Simulation summary

With PBE+D3, we obtain for SnSSe (space group P2/m) (+1% uniaxial strain along [001]) a lowest optical phonon frequency at Γ (imaginary shown as negative) of 64.83 cm^-1. With DFT-PBE, we obtain for Ba2NF (space group P-3m1) (+1.5% biaxial strain in the (0001) plane) an ε⊥ (normal to the (0001) plane) of -0.485 %. With LAK, we obtain for O₄VW (space group Cmmm) an electronic DOS in a window of about ±0.2 eV centered on the Fermi energy of 0.268 states/eV per atom, a spin polarization near EF of 73.30 % and a maximum spin magnetic moment on a single atom of 1.797 μB. With DFT-PBEsol, we obtain for O₈SiTi₃ (space group C2/m) (remark: doubtful) an average electron effective mass of 0.92 mₑ.